(112̄3) grain boundary in ruthenium with interstitial sulfur at both site 2 and site 3 / PET-MAD (a learned potential) / segregation energy per defect -1.68 eV / grain boundary energy per unit area -0.327 J m-2 / excess volume ΔV/A 1.02 Å
In_Si at the a-Ti₀.₅₀Si₀.₅₀/Si contact (plane 2, site 1, 4 Si neighbours, sample 12) / r2SCAN (VASP, relaxed) / segregation energy relative to the bulk -0.735 eV / change in electron barrier height (ΔΦ_B,n) 0.0611 eV / volume increase due to the dopant -1.74 Å^3